DFT results

BaSrZrTiO6 in F-43m
functional: MACE-MPA-0+D3(BJ) (machine-learned potential)
remark: doubtful: the cell and its end members may not have kept one structure
ΔH<sub>mix</sub> relative to BaSrTi<sub>2</sub>O<sub>6</sub> (I4mm) and BaSrZr<sub>2</sub>O<sub>6</sub> (I4mm): 1.869 meV per atom